How well do first-principles methods describe Na2GeS3 (P21/c)?

Density. Calculations give 2.48 g/cm³ with HSE06 hybrid DFT, 2.61 g/cm³ with r²SCAN+rVV10 and 2.53 g/cm³ with r2SCAN meta-GGA. Experiment gives 2.6 g/cm³ (monoclinic, calculated from lattice parameters, X-ray).